ZnSb4(NH3)6S7 (space group P-1); r²SCAN+rVV10; electrons per atom (filled shells, Zn 3d): 10; band centre from the valence band top (filled shells, Zn 3d): -4.52 eV; electrons per atom (filled shells, Sb 5s): 1.8; band centre from the valence band top (filled shells, Sb 5s): -8.16 eV; electrons per atom (filled shells, Sb 5p): 2.2; band centre from the valence band top (filled shells, Sb 5p): -3.11 eV
ErFe₆Ga₆ (space group Immm, orthorhombic); r2SCAN (remark: metallic, and in good metals electrons carry most of the heat); bulk over shear modulus: 1.78; longitudinal sound speed: 5.21 km/s; transverse sound speed: 2.95 km/s; mean sound speed: 3.28 km/s; Debye temperature: 404 K; minimum lattice thermal conductivity: 1.1 W/(m K)